Computed values

1. electron-induced loss of a singly charged hydrogen cation from gas-phase InH2I leaving neutral InHI and 2 free electrons: r²SCAN-D4//ωB97X-D3(BJ) (remark: not checked against measurements) 0 K thermochemical threshold energy 16.35 eV
2. O_Cu in Cu(110) (site depth 2.5 Å), O displaced from the lattice site after relaxation: rev-vdW-DF2 (remark: this method missed its lab check on pure metals) formation energy of substitutional O on the Cu site relative to H2O(g) − H2(g) and Cu(s) 2.48 eV, ΔE_seg (this site minus the equivalent site at 3.7 Å depth) -0.04 eV
3. chlorinated monoclinic HfO2(-111), with 2.3 terminal Cl and 6.9 bridging Cl per nm², reaction Cl* + SiMe3(NMe2) → NMe2* + SiMe3Cl (SiMe3(NMe2) = (dimethylamino)trimethylsilane), 1.31 nm² cell, gas at 10 Pa: transition-state theory on HSE06-D3(BJ)//r²SCAN+rVV10 (remark: r2SCAN+rVV10 missed its lab check on sticking probabilities; includes the strain of a crowded layer) log10 of the net turnover frequency in s⁻¹ at 150 °C, neglecting competing reactions -34.2, log10 of the net turnover frequency in s⁻¹ at 250 °C, neglecting competing reactions -28.3, log10 of the net turnover frequency in s⁻¹ at 350 °C, neglecting competing reactions -24.3, log10 of the net turnover frequency in s⁻¹ at 450 °C, neglecting competing reactions -21.4
4. a-In-Ga-O (In:Ga = 1:5) containing an O_i defect: HSE06 (relaxed in HSE06) (remark: a learned potential made the glass; not checked against measurements, and a related check on crystals missed) σ[ε(0/-2)], site-to-site 0.22 eV, σ[ε(0/-1)], site-to-site 0.31 eV, σ[ε(-1/-2)], site-to-site 0.21 eV, standard deviation of ε(0/-2) − E_VBM across sites 0.24 eV, standard deviation of ε(0/-1) − E_VBM across sites 0.31 eV, standard deviation of ε(-1/-2) − E_VBM across sites 0.26 eV
5. reaction 3/2 [NiCl2]2(g) + SiCl4(g) + 5 H2(g) → Ni3Si(s) + 10 HCl(g): ωB97M(2) with measured sublimation enthalpies and rev-vdW-DF2's formation energy of the solid (remark: the same calculation in ωB97M-V missed its lab check) reaction enthalpy at 298 K 0.02 eV
6. fcc Rh(111)/H (12.4 atoms/nm²)/fcc Rh(111) interface, stack given from the bottom upwards, close-packed rows parallel, two leads in alignment: PBEsol + Landauer transport (remark: the same calculation in r2SCAN missed its lab check on sharp joins of pure metals; an idealized interface) area-specific resistance 0.0912 fΩ m², mean electron reflectance 16.5 %, area-normalized Landauer conductance 1.809 ×10¹⁵ S/m²
7. gas-phase reaction SiBr4 + N2H4 → SiBr3NHNH2 + HBr: ωB97X-D3(BJ) length of the newly formed Si–N bond in the first product 1.68 Å, Mayer's bond order for the new silicon-nitrogen bond in the first-listed product 1.41, Hirshfeld charge of Si in the first product 0.32 e, H-Br distance (new bond, second product) 1.42 Å, second-product Mayer bond order for the newly created H–Br bond 0.99
8. O interstitial at the asymmetric Σ27 (1 -4 1)/(-11 -4 5) grain boundary in bcc W (θ = 35.4°), number 12 of 88 candidate sites, most stable first, ranked by a machine-learned force field, solute areal density 0.78 nm⁻²: GGA-PBEsol (remark: not checked against measurements) segregation energy relative to the most stable bulk W site (negative = bound) -2.42 eV